Simulation summary

* tetragonal Zr6MnCu in I4/mmm, No. 139: DFT (r2SCAN) calculated bandgap energy 0.00 eV
* rhombohedral Rb2Ca(SeO3)2 in R-3m, No. 166: DFT (r2SCAN) E(VB) − E(VB−1) 0.16 eV